DFT results

calcium manganese oxide CaMnO₂ (C2/m), -2.4% biaxial strain in the (001) plane by PBE (remark: doubtful) → harmonic average of the effective mass of holes over crystal directions 1.318 mₑ, strain energy Es 12.11 meV/atom